Relaxed structures from a DFT study of the reaction InMe3 → InMe2* + Me* (dissociative adsorption) on bare wurtzite ZnO(10-10)

They can include metastable forms and reference structures, such as a clean host or a free molecule. Learned potentials proposed many of the starting structures, and made any amorphous part.

A slab (C3H9InO64Zn64), relaxed in r2SCAN+rVV10 with the first 64 atoms held:
141
Lattice="12.9027 0 0 0 10.3924 0 0 0 27.5" pbc="T T F"
O 1.611 1.972 6
O 4.837 1.972 6
O 8.062 1.972 6
O 11.288 1.972 6
O 1.611 7.168 6
O 4.837 7.168 6
O 8.062 7.168 6
O 11.288 7.168 6
Zn 1.607 0.163 6.344
Zn 4.833 0.163 6.344
Zn 8.059 0.163 6.344
Zn 11.284 0.163 6.344
Zn 1.607 5.359 6.344
Zn 4.833 5.359 6.344
Zn 8.059 5.359 6.344
Zn 11.284 5.359 6.344
Zn 3.224 2.578 6.815
Zn 6.45 2.578 6.815
Zn 9.675 2.578 6.815
Zn 12.901 2.578 6.815
Zn 3.224 7.774 6.815
Zn 6.45 7.774 6.815
Zn 9.675 7.774 6.815
Zn 12.901 7.774 6.815
O 3.22 4.541 6.964
O 6.446 4.541 6.964
O 9.671 4.541 6.964
O 12.897 4.541 6.964
O 3.22 9.737 6.964
O 6.446 9.737 6.964
O 9.671 9.737 6.964
O 12.897 9.737 6.964
O 0.003 1.941 8.765
O 3.228 1.941 8.765
O 6.454 1.941 8.765
O 9.68 1.941 8.765
O 0.003 7.137 8.765
O 3.228 7.137 8.765
O 6.454 7.137 8.765
O 9.68 7.137 8.765
Zn -0.001 5.179 8.878
Zn 3.225 5.179 8.878
Zn 6.45 5.179 8.878
Zn 9.676 5.179 8.878
Zn -0.001 10.376 8.878
Zn 3.225 10.376 8.878
Zn 6.45 10.376 8.878
Zn 9.676 10.376 8.878
Zn 1.616 2.556 9.675
Zn 4.841 2.556 9.675
Zn 8.067 2.556 9.675
Zn 11.293 2.556 9.675
Zn 1.616 7.752 9.675
Zn 4.841 7.752 9.675
Zn 8.067 7.752 9.675
Zn 11.293 7.752 9.675
O 1.612 4.53 9.758
O 4.838 4.53 9.758
O 8.064 4.53 9.758
O 11.289 4.53 9.758
O 1.612 9.726 9.758
O 4.838 9.726 9.758
O 8.064 9.726 9.758
O 11.289 9.726 9.758
O 1.613 1.948 11.555
O 4.847 1.932 11.557
O 8.072 1.943 11.584
O 11.287 1.931 11.557
Zn 8.065 5.141 11.646
Zn 1.615 5.157 11.635
Zn 4.851 5.157 11.64
Zn 11.278 5.154 11.64
O 1.615 7.131 11.556
O 4.84 7.134 11.565
O 8.064 7.122 11.558
O 11.287 7.132 11.563
Zn 1.615 10.375 11.62
Zn 4.845 10.354 11.635
Zn 8.064 10.361 11.644
Zn 11.279 10.355 11.631
Zn 3.235 2.613 12.425
Zn 12.893 2.615 12.433
Zn 0.004 7.751 12.445
Zn 3.222 7.758 12.449
Zn 6.457 7.778 12.442
Zn 9.672 7.775 12.443
Zn 6.445 2.569 12.481
Zn 9.698 2.569 12.495
O -0.001 4.57 12.545
O 3.229 4.569 12.549
O 0.008 9.715 12.514
O 3.218 9.721 12.529
O 6.452 4.53 12.553
O 9.677 4.529 12.552
O 6.451 9.738 12.561
O 9.676 9.735 12.559
O 0.004 1.956 14.299
O 3.235 1.953 14.296
Zn 3.266 0.007 14.407
Zn 12.853 0.009 14.378
O 6.425 1.944 14.404
O 9.72 1.945 14.415
O 0.03 7.15 14.375
O 6.453 7.12 14.351
O 9.674 7.111 14.35
O 3.193 7.161 14.381
Zn 6.447 5.144 14.502
Zn 9.689 5.131 14.504
Zn 0.006 5.159 14.502
Zn 3.215 5.172 14.506
Zn 6.446 10.37 14.514
Zn 9.678 10.371 14.509
Zn 1.62 2.722 14.999
Zn 8.072 2.73 14.993
Zn 4.845 7.925 14.969
Zn 8.067 7.938 14.967
Zn 11.283 7.915 14.964
Zn 1.606 7.991 15.036
Zn 4.803 2.731 15.118
Zn 11.341 2.701 15.2
O 1.613 4.543 15.321
O 8.064 4.548 15.314
O 4.827 4.575 15.322
O 11.303 4.56 15.322
O 4.815 9.74 15.304
O 8.064 9.749 15.317
O 11.312 9.732 15.287
O 1.601 9.857 15.304
H 11.861 1.08 16.671
H 4.115 1.091 16.799
H 3.184 2.643 17.04
H 12.787 2.647 17.008
C 12.566 1.619 17.321
In 1.514 0.364 17.377
C 3.351 1.616 17.386
H 0.567 8.245 17.873
H 2.347 8.213 17.959
H 12.114 1.683 18.313
C 1.45 8.769 18.253
H 3.717 1.693 18.412
H 1.397 8.751 19.342

A slab (C3H9InO64Zn64), relaxed in r2SCAN+rVV10 with the first 64 atoms held:
141
Lattice="12.9027 0 0 0 10.3924 0 0 0 27.5" pbc="T T F"
O 1.611 1.972 6
O 4.837 1.972 6
O 8.062 1.972 6
O 11.288 1.972 6
O 1.611 7.168 6
O 4.837 7.168 6
O 8.062 7.168 6
O 11.288 7.168 6
Zn 1.607 0.163 6.344
Zn 4.833 0.163 6.344
Zn 8.059 0.163 6.344
Zn 11.284 0.163 6.344
Zn 1.607 5.359 6.344
Zn 4.833 5.359 6.344
Zn 8.059 5.359 6.344
Zn 11.284 5.359 6.344
Zn 3.224 2.578 6.815
Zn 6.45 2.578 6.815
Zn 9.675 2.578 6.815
Zn 12.901 2.578 6.815
Zn 3.224 7.774 6.815
Zn 6.45 7.774 6.815
Zn 9.675 7.774 6.815
Zn 12.901 7.774 6.815
O 3.22 4.541 6.964
O 6.446 4.541 6.964
O 9.671 4.541 6.964
O 12.897 4.541 6.964
O 3.22 9.737 6.964
O 6.446 9.737 6.964
O 9.671 9.737 6.964
O 12.897 9.737 6.964
O 0.003 1.941 8.765
O 3.228 1.941 8.765
O 6.454 1.941 8.765
O 9.68 1.941 8.765
O 0.003 7.137 8.765
O 3.228 7.137 8.765
O 6.454 7.137 8.765
O 9.68 7.137 8.765
Zn -0.001 5.179 8.878
Zn 3.225 5.179 8.878
Zn 6.45 5.179 8.878
Zn 9.676 5.179 8.878
Zn -0.001 10.376 8.878
Zn 3.225 10.376 8.878
Zn 6.45 10.376 8.878
Zn 9.676 10.376 8.878
Zn 1.616 2.556 9.675
Zn 4.841 2.556 9.675
Zn 8.067 2.556 9.675
Zn 11.293 2.556 9.675
Zn 1.616 7.752 9.675
Zn 4.841 7.752 9.675
Zn 8.067 7.752 9.675
Zn 11.293 7.752 9.675
O 1.612 4.53 9.758
O 4.838 4.53 9.758
O 8.064 4.53 9.758
O 11.289 4.53 9.758
O 1.612 9.726 9.758
O 4.838 9.726 9.758
O 8.064 9.726 9.758
O 11.289 9.726 9.758
O 1.608 1.94 11.553
O 4.832 1.937 11.559
O 8.085 1.937 11.571
O 11.333 1.946 11.581
Zn 8.065 5.148 11.643
Zn 11.283 5.144 11.64
Zn 1.613 5.153 11.635
Zn 4.851 5.156 11.638
O 1.617 7.131 11.554
O 4.84 7.135 11.562
O 8.057 7.128 11.559
O 11.282 7.126 11.559
Zn 1.624 10.373 11.619
Zn 4.825 10.361 11.643
Zn 8.052 10.356 11.644
Zn 11.279 10.371 11.622
Zn 6.453 2.572 12.438
Zn 0 7.745 12.432
Zn 3.225 7.757 12.446
Zn 6.451 7.785 12.442
Zn 9.67 7.779 12.432
Zn 0.044 2.605 12.526
Zn 3.203 2.612 12.453
Zn 9.712 2.57 12.468
O 9.673 4.529 12.549
O 3.233 4.571 12.536
O 12.901 4.561 12.538
O 0.006 9.713 12.503
O 9.676 9.739 12.548
O 6.455 4.532 12.552
O 3.207 9.72 12.566
O 6.437 9.743 12.565
Zn 12.825 0.037 14.334
O 3.236 1.96 14.303
O 9.657 7.12 14.341
O 6.462 1.941 14.36
O 9.731 1.942 14.389
O 0.083 1.976 14.416
O 0.029 7.127 14.355
O 6.443 7.141 14.356
O 3.196 7.155 14.378
Zn 3.234 0.031 14.452
Zn 0.032 5.119 14.496
Zn 3.189 5.15 14.492
Zn 9.684 5.145 14.494
Zn 6.453 5.169 14.499
Zn 6.421 10.372 14.522
Zn 9.669 10.368 14.493
Zn 4.834 2.775 14.943
Zn 11.288 7.894 14.934
Zn 8.091 2.744 14.964
Zn 4.831 7.945 14.976
Zn 1.602 7.984 14.98
Zn 8.06 7.957 14.965
Zn 11.35 2.731 15.124
O 1.615 4.504 15.297
O 4.829 4.587 15.306
O 8.064 4.556 15.312
O 11.298 4.58 15.318
O 11.309 9.712 15.258
O 1.54 9.836 15.341
O 4.792 9.758 15.34
O 8.054 9.767 15.318
Zn 1.703 2.611 15.444
H 11.397 1.017 16.706
H 3.056 3.142 17.064
H 3.611 1.462 17.162
In 1.077 0.395 17.291
C 2.736 2.11 17.271
H 12.269 2.541 17.256
C 12.084 1.474 17.427
H 3.032 9.13 18.125
H 2.491 2.164 18.34
H 1.474 8.292 18.296
H 11.626 1.38 18.413
C 1.999 9.235 18.462
H 1.992 9.443 19.532

A slab (C3H9InO64Zn64), relaxed in r2SCAN+rVV10 with the first 64 atoms held:
141
Lattice="12.9027 0 0 0 10.3924 0 0 0 27.5" pbc="T T F"
O 1.611 1.972 6
O 4.837 1.972 6
O 8.062 1.972 6
O 11.288 1.972 6
O 1.611 7.168 6
O 4.837 7.168 6
O 8.062 7.168 6
O 11.288 7.168 6
Zn 1.607 0.163 6.344
Zn 4.833 0.163 6.344
Zn 8.059 0.163 6.344
Zn 11.284 0.163 6.344
Zn 1.607 5.359 6.344
Zn 4.833 5.359 6.344
Zn 8.059 5.359 6.344
Zn 11.284 5.359 6.344
Zn 3.224 2.578 6.815
Zn 6.45 2.578 6.815
Zn 9.676 2.578 6.815
Zn 12.901 2.578 6.815
Zn 3.224 7.774 6.815
Zn 6.45 7.774 6.815
Zn 9.676 7.774 6.815
Zn 12.901 7.774 6.815
O 3.22 4.541 6.964
O 6.446 4.541 6.964
O 9.672 4.541 6.964
O 12.897 4.541 6.964
O 3.22 9.737 6.964
O 6.446 9.737 6.964
O 9.672 9.737 6.964
O 12.897 9.737 6.964
O 0.003 1.941 8.765
O 3.228 1.941 8.765
O 6.454 1.941 8.765
O 9.68 1.941 8.765
O 0.003 7.137 8.765
O 3.228 7.137 8.765
O 6.454 7.137 8.765
O 9.68 7.137 8.765
Zn -0.001 5.179 8.878
Zn 3.225 5.179 8.878
Zn 6.45 5.179 8.878
Zn 9.676 5.179 8.878
Zn -0.001 10.376 8.878
Zn 3.225 10.376 8.878
Zn 6.45 10.376 8.878
Zn 9.676 10.376 8.878
Zn 1.616 2.556 9.675
Zn 4.841 2.556 9.675
Zn 8.067 2.556 9.675
Zn 11.293 2.556 9.675
Zn 1.616 7.752 9.675
Zn 4.841 7.752 9.675
Zn 8.067 7.752 9.675
Zn 11.293 7.752 9.675
O 1.612 4.53 9.758
O 4.838 4.53 9.758
O 8.064 4.53 9.758
O 11.289 4.53 9.758
O 1.612 9.726 9.758
O 4.838 9.726 9.758
O 8.064 9.726 9.758
O 11.289 9.726 9.758
O 1.613 1.924 11.545
O 4.816 1.946 11.571
O 8.066 1.933 11.56
O 11.316 1.946 11.573
Zn 4.839 5.147 11.638
Zn 11.289 5.147 11.637
Zn 1.613 5.167 11.621
Zn 8.064 5.156 11.638
O 1.615 7.139 11.562
O 4.839 7.124 11.559
O 8.066 7.131 11.562
O 11.293 7.125 11.56
Zn 1.614 10.35 11.64
Zn 4.833 10.365 11.64
Zn 8.065 10.351 11.641
Zn 11.297 10.364 11.64
Zn 6.445 2.576 12.434
Zn 9.687 2.576 12.436
Zn 3.233 7.784 12.439
Zn 6.45 7.781 12.437
Zn 9.682 7.781 12.437
Zn 12.901 7.783 12.439
Zn 0.043 2.571 12.492
Zn 3.185 2.57 12.49
O 0.011 4.54 12.533
O 3.214 4.539 12.534
O 6.453 4.535 12.544
O 9.676 4.536 12.545
O 6.447 9.738 12.549
O 9.682 9.738 12.547
O 0.002 9.738 12.559
O 3.226 9.738 12.56
O 3.227 7.114 14.35
O 6.456 1.938 14.352
O 9.675 1.941 14.353
O 0.07 1.982 14.387
O 3.161 1.979 14.381
Zn 3.228 5.138 14.438
Zn 12.895 5.142 14.435
O 0.003 7.117 14.352
O 6.443 7.138 14.352
O 9.688 7.14 14.353
Zn 0.016 0.017 14.497
Zn 3.215 0.016 14.499
Zn 6.451 5.171 14.486
Zn 9.678 5.173 14.487
Zn 6.451 10.365 14.5
Zn 9.677 10.368 14.498
Zn 4.816 2.717 14.95
Zn 1.618 7.953 14.94
Zn 11.315 2.72 14.952
Zn 8.064 2.77 14.964
Zn 8.065 7.944 14.965
Zn 4.828 7.963 14.965
Zn 11.303 7.967 14.961
O 4.834 4.539 15.273
O 11.293 4.542 15.277
O 8.065 4.579 15.316
O 1.615 9.749 15.32
O 4.827 9.772 15.313
O 8.065 9.754 15.313
O 11.304 9.777 15.305
O 1.608 4.6 15.353
Zn 1.616 2.559 15.507
H 1.657 0.964 17.202
H 11.796 4.86 17.448
H 4.289 4.999 17.378
C 1.693 2.029 17.472
In 1.603 4.624 17.522
H 2.625 2.15 18.031
H 0.85 2.166 18.155
C 12.52 5.022 18.246
C 3.567 5.214 18.166
H 3.567 6.284 18.387
H 12.462 6.054 18.596
H 12.3 4.365 19.089
H 3.838 4.68 19.078

A slab (C3H9InO64Zn64), relaxed in r2SCAN+rVV10 with the first 64 atoms held:
141
Lattice="12.9027 0 0 0 10.3924 0 0 0 27.5" pbc="T T F"
O 1.611 1.972 6
O 4.837 1.972 6
O 8.062 1.972 6
O 11.288 1.972 6
O 1.611 7.168 6
O 4.837 7.168 6
O 8.062 7.168 6
O 11.288 7.168 6
Zn 1.607 0.163 6.344
Zn 4.833 0.163 6.344
Zn 8.059 0.163 6.344
Zn 11.284 0.163 6.344
Zn 1.607 5.359 6.344
Zn 4.833 5.359 6.344
Zn 8.059 5.359 6.344
Zn 11.284 5.359 6.344
Zn 3.224 2.578 6.815
Zn 6.45 2.578 6.815
Zn 9.675 2.578 6.815
Zn 12.901 2.578 6.815
Zn 3.224 7.774 6.815
Zn 6.45 7.774 6.815
Zn 9.675 7.774 6.815
Zn 12.901 7.774 6.815
O 3.22 4.541 6.964
O 6.446 4.541 6.964
O 9.671 4.541 6.964
O 12.897 4.541 6.964
O 3.22 9.737 6.964
O 6.446 9.737 6.964
O 9.671 9.737 6.964
O 12.897 9.737 6.964
O 0.003 1.941 8.765
O 3.228 1.941 8.765
O 6.454 1.941 8.765
O 9.68 1.941 8.765
O 0.003 7.137 8.765
O 3.228 7.137 8.765
O 6.454 7.137 8.765
O 9.68 7.137 8.765
Zn -0.001 5.179 8.878
Zn 3.225 5.179 8.878
Zn 6.45 5.179 8.878
Zn 9.676 5.179 8.878
Zn -0.001 10.376 8.878
Zn 3.225 10.376 8.878
Zn 6.45 10.376 8.878
Zn 9.676 10.376 8.878
Zn 1.616 2.556 9.675
Zn 4.841 2.556 9.675
Zn 8.067 2.556 9.675
Zn 11.293 2.556 9.675
Zn 1.616 7.752 9.675
Zn 4.841 7.752 9.675
Zn 8.067 7.752 9.675
Zn 11.293 7.752 9.675
O 1.612 4.53 9.758
O 4.838 4.53 9.758
O 8.064 4.53 9.758
O 11.289 4.53 9.758
O 1.612 9.726 9.758
O 4.838 9.726 9.758
O 8.064 9.726 9.758
O 11.289 9.726 9.758
O 1.629 7.113 11.533
O 1.613 1.939 11.558
O 4.833 1.917 11.563
O 8.065 1.928 11.565
O 11.284 1.946 11.562
Zn 1.64 5.148 11.643
Zn 4.827 5.16 11.647
Zn 8.06 5.165 11.641
Zn 11.287 5.175 11.635
O 4.833 7.136 11.558
O 8.074 7.144 11.575
O 11.306 7.146 11.573
Zn 1.651 10.364 11.604
Zn 11.256 10.368 11.606
Zn 4.827 10.333 11.662
Zn 8.06 10.343 11.655
Zn 0.004 2.636 12.402
Zn 6.442 2.578 12.441
Zn 9.67 2.599 12.442
O 12.9 9.691 12.406
Zn 3.226 2.552 12.474
O 6.451 4.538 12.548
O 0.002 4.579 12.55
Zn 0.056 7.716 12.491
Zn 3.201 7.779 12.469
Zn 6.438 7.768 12.454
Zn 9.695 7.783 12.452
O 3.234 4.507 12.561
O 9.678 4.557 12.557
O 3.202 9.749 12.598
O 6.45 9.73 12.572
O 9.69 9.749 12.592
Zn 0.057 10.367 14.186
O 12.897 1.927 14.286
O 3.208 7.156 14.311
O 3.189 1.863 14.384
O 6.445 1.933 14.359
O 9.691 1.958 14.366
O 6.451 7.144 14.377
O 0.086 7.206 14.402
O 9.713 7.192 14.392
Zn 9.699 0.002 14.52
Zn 0.032 5.242 14.504
Zn 3.218 5.211 14.508
Zn 6.436 5.171 14.501
Zn 9.687 5.209 14.503
Zn 6.428 10.357 14.528
Zn 3.133 10.277 14.575
Zn 11.319 2.802 14.922
Zn 1.595 2.736 14.992
Zn 4.798 2.724 14.958
Zn 8.054 2.773 14.954
Zn 4.798 7.924 14.994
Zn 11.352 7.946 14.999
Zn 8.057 7.968 14.976
O 1.613 4.541 15.295
O 4.829 4.534 15.297
O 8.072 4.584 15.297
O 11.312 4.601 15.301
O 4.804 9.747 15.337
O 8.086 9.782 15.327
O 11.408 9.829 15.329
O 1.44 9.706 15.39
Zn 1.694 7.673 15.579
In 12.887 9.96 17.038
H 12.674 2.336 17.202
H 1.475 1.814 17.264
H 3.215 6.61 17.339
H 12.093 7.321 17.279
C 2.238 7.102 17.387
C 0.46 1.594 17.615
H 1.539 6.372 17.797
C 12.045 8.191 17.943
H 2.325 7.938 18.088
H 11.003 8.408 18.183
H 0.462 1.721 18.697
H 12.573 7.91 18.853

A slab (C3H9InO64Zn64), relaxed in r2SCAN+rVV10 with the first 64 atoms held:
141
Lattice="12.9027 0 0 0 10.3924 0 0 0 27.5" pbc="T T F"
O 1.611 1.972 6
O 4.837 1.972 6
O 8.062 1.972 6
O 11.288 1.972 6
O 1.611 7.168 6
O 4.837 7.168 6
O 8.062 7.168 6
O 11.288 7.168 6
Zn 1.607 0.163 6.344
Zn 4.833 0.163 6.344
Zn 8.059 0.163 6.344
Zn 11.284 0.163 6.344
Zn 1.607 5.359 6.344
Zn 4.833 5.359 6.344
Zn 8.059 5.359 6.344
Zn 11.284 5.359 6.344
Zn 3.224 2.578 6.815
Zn 6.45 2.578 6.815
Zn 9.675 2.578 6.815
Zn 12.901 2.578 6.815
Zn 3.224 7.774 6.815
Zn 6.45 7.774 6.815
Zn 9.675 7.774 6.815
Zn 12.901 7.774 6.815
O 3.22 4.541 6.964
O 6.446 4.541 6.964
O 9.671 4.541 6.964
O 12.897 4.541 6.964
O 3.22 9.737 6.964
O 6.446 9.737 6.964
O 9.671 9.737 6.964
O 12.897 9.737 6.964
O 0.003 1.941 8.765
O 3.228 1.941 8.765
O 6.454 1.941 8.765
O 9.68 1.941 8.765
O 0.003 7.137 8.765
O 3.228 7.137 8.765
O 6.454 7.137 8.765
O 9.68 7.137 8.765
Zn -0.001 5.179 8.878
Zn 3.225 5.179 8.878
Zn 6.45 5.179 8.878
Zn 9.676 5.179 8.878
Zn -0.001 10.376 8.878
Zn 3.225 10.376 8.878
Zn 6.45 10.376 8.878
Zn 9.676 10.376 8.878
Zn 1.616 2.556 9.675
Zn 4.841 2.556 9.675
Zn 8.067 2.556 9.675
Zn 11.293 2.556 9.675
Zn 1.616 7.752 9.675
Zn 4.841 7.752 9.675
Zn 8.067 7.752 9.675
Zn 11.293 7.752 9.675
O 1.612 4.53 9.758
O 4.838 4.53 9.758
O 8.064 4.53 9.758
O 11.289 4.53 9.758
O 1.612 9.726 9.758
O 4.838 9.726 9.758
O 8.064 9.726 9.758
O 11.289 9.726 9.758
O 1.628 7.113 11.533
O 1.613 1.94 11.558
O 4.833 1.918 11.563
O 8.065 1.928 11.565
O 11.284 1.946 11.562
Zn 1.64 5.148 11.643
Zn 4.827 5.161 11.647
Zn 8.06 5.165 11.641
Zn 11.287 5.176 11.635
O 4.832 7.136 11.558
O 8.073 7.144 11.575
O 11.306 7.147 11.574
Zn 1.651 10.365 11.603
Zn 11.256 10.369 11.606
Zn 4.826 10.333 11.662
Zn 8.059 10.343 11.654
Zn 0.004 2.637 12.402
Zn 6.442 2.578 12.442
Zn 9.67 2.6 12.442
O 12.9 9.692 12.406
Zn 3.226 2.553 12.474
O 6.451 4.538 12.547
Zn 0.055 7.717 12.49
Zn 3.2 7.78 12.469
Zn 6.438 7.768 12.454
Zn 9.694 7.784 12.452
O 3.233 4.508 12.562
O 0.001 4.58 12.55
O 9.678 4.558 12.557
O 3.202 9.75 12.598
O 6.45 9.73 12.572
O 9.69 9.75 12.591
Zn 0.057 10.369 14.186
O 12.897 1.929 14.286
O 3.207 7.157 14.311
O 3.188 1.865 14.384
O 6.444 1.934 14.36
O 9.692 1.959 14.366
O 6.451 7.145 14.376
O 0.085 7.208 14.401
O 9.712 7.192 14.391
Zn 9.697 0.003 14.518
Zn 0.031 5.243 14.504
Zn 3.219 5.212 14.509
Zn 6.436 5.172 14.5
Zn 9.687 5.209 14.504
Zn 6.427 10.358 14.528
Zn 3.132 10.278 14.576
Zn 11.319 2.803 14.924
Zn 1.594 2.737 14.99
Zn 4.797 2.725 14.959
Zn 8.054 2.773 14.955
Zn 4.797 7.925 14.994
Zn 11.351 7.946 14.998
Zn 8.056 7.968 14.975
O 1.613 4.542 15.295
O 4.829 4.536 15.297
O 8.072 4.584 15.298
O 11.312 4.603 15.303
O 4.804 9.748 15.336
O 8.085 9.783 15.327
O 11.407 9.829 15.326
O 1.439 9.709 15.391
Zn 1.693 7.675 15.578
In 12.883 9.958 17.037
H 12.639 2.33 17.214
H 1.448 1.833 17.259
H 3.228 6.648 17.35
H 12.11 7.312 17.27
C 2.235 7.109 17.388
C 0.438 1.595 17.617
H 1.554 6.353 17.783
C 12.036 8.184 17.929
H 2.286 7.941 18.097
H 10.986 8.391 18.144
H 0.448 1.717 18.7
H 12.544 7.911 18.853

A slab (C3H9InO64Zn64), relaxed in r2SCAN+rVV10 with the first 64 atoms held:
141
Lattice="12.9027 0 0 0 10.3924 0 0 0 27.5" pbc="T T F"
O 1.611 1.972 6
O 4.837 1.972 6
O 8.062 1.972 6
O 11.288 1.972 6
O 1.611 7.168 6
O 4.837 7.168 6
O 8.062 7.168 6
O 11.288 7.168 6
Zn 1.607 0.163 6.344
Zn 4.833 0.163 6.344
Zn 8.059 0.163 6.344
Zn 11.284 0.163 6.344
Zn 1.607 5.359 6.344
Zn 4.833 5.359 6.344
Zn 8.059 5.359 6.344
Zn 11.284 5.359 6.344
Zn 3.224 2.578 6.815
Zn 6.45 2.578 6.815
Zn 9.675 2.578 6.815
Zn 12.901 2.578 6.815
Zn 3.224 7.774 6.815
Zn 6.45 7.774 6.815
Zn 9.675 7.774 6.815
Zn 12.901 7.774 6.815
O 3.22 4.541 6.964
O 6.446 4.541 6.964
O 9.671 4.541 6.964
O 12.897 4.541 6.964
O 3.22 9.737 6.964
O 6.446 9.737 6.964
O 9.671 9.737 6.964
O 12.897 9.737 6.964
O 0.003 1.941 8.765
O 3.228 1.941 8.765
O 6.454 1.941 8.765
O 9.68 1.941 8.765
O 0.003 7.137 8.765
O 3.228 7.137 8.765
O 6.454 7.137 8.765
O 9.68 7.137 8.765
Zn -0.001 5.179 8.878
Zn 3.225 5.179 8.878
Zn 6.45 5.179 8.878
Zn 9.676 5.179 8.878
Zn -0.001 10.376 8.878
Zn 3.225 10.376 8.878
Zn 6.45 10.376 8.878
Zn 9.676 10.376 8.878
Zn 1.616 2.556 9.675
Zn 4.841 2.556 9.675
Zn 8.067 2.556 9.675
Zn 11.293 2.556 9.675
Zn 1.616 7.752 9.675
Zn 4.841 7.752 9.675
Zn 8.067 7.752 9.675
Zn 11.293 7.752 9.675
O 1.612 4.53 9.758
O 4.838 4.53 9.758
O 8.064 4.53 9.758
O 11.289 4.53 9.758
O 1.612 9.726 9.758
O 4.838 9.726 9.758
O 8.064 9.726 9.758
O 11.289 9.726 9.758
O 1.628 7.114 11.533
O 1.611 1.939 11.558
O 4.833 1.917 11.562
O 8.064 1.928 11.565
O 11.284 1.947 11.562
Zn 1.642 5.149 11.642
Zn 4.827 5.159 11.647
Zn 8.059 5.165 11.641
Zn 11.287 5.177 11.634
O 4.835 7.135 11.556
O 8.073 7.145 11.576
O 11.309 7.148 11.577
Zn 1.65 10.364 11.604
Zn 11.256 10.369 11.606
Zn 4.827 10.332 11.662
Zn 8.058 10.343 11.654
Zn 0.004 2.641 12.401
Zn 6.442 2.578 12.442
Zn 9.669 2.6 12.441
Zn 9.694 7.786 12.45
O 12.899 9.69 12.407
Zn 3.225 2.549 12.474
O 6.451 4.538 12.549
Zn 0.058 7.716 12.496
Zn 3.203 7.781 12.465
Zn 6.437 7.766 12.457
O 3.233 4.504 12.558
O 0.002 4.584 12.551
O 9.678 4.558 12.556
O 6.45 9.729 12.572
O 3.201 9.75 12.598
O 9.689 9.751 12.591
Zn 0.054 10.375 14.185
O 12.892 1.934 14.285
O 3.21 7.15 14.301
O 3.187 1.863 14.383
O 6.444 1.931 14.359
O 9.689 1.96 14.366
O 6.448 7.145 14.379
O 0.095 7.21 14.414
O 9.713 7.194 14.39
Zn 9.696 0.003 14.519
Zn 0.034 5.241 14.505
Zn 3.219 5.208 14.503
Zn 6.434 5.172 14.503
Zn 9.685 5.211 14.502
Zn 6.426 10.355 14.528
Zn 3.132 10.277 14.577
Zn 11.313 2.808 14.922
Zn 1.593 2.734 14.992
Zn 4.797 2.721 14.958
Zn 8.051 2.774 14.954
Zn 4.791 7.919 15.002
Zn 11.352 7.946 14.993
Zn 8.055 7.967 14.976
O 1.615 4.54 15.297
O 4.827 4.531 15.297
O 8.072 4.585 15.297
O 11.311 4.608 15.301
O 4.803 9.745 15.336
O 8.085 9.782 15.328
O 11.406 9.829 15.324
O 1.434 9.72 15.39
Zn 1.699 7.68 15.577
In 12.879 9.961 17.037
H 12.657 2.335 17.199
H 1.458 1.821 17.284
H 12.217 7.288 17.317
H 2.704 6.163 17.374
C 2.434 7.221 17.351
H 3.34 7.813 17.53
C 0.44 1.596 17.621
C 12.021 8.183 17.917
H 10.944 8.347 17.994
H 1.759 7.409 18.187
H 0.427 1.724 18.704
H 12.416 7.982 18.912
